## diamond-cubic Ge (space group Fd-3m), Al on Ge's site next to interstitial Li, at the measured lattice, charge 0, C3v symmetry
RPBE results
Li-Al bond distance at the defect in the 64-site cell with one k-point: 2.549 Å
mean bond length d_Al–Ge from the defect Al to its 4 nearest Ge atoms (64-atom host supercell, 1×1×1 k-mesh): 2.455 Å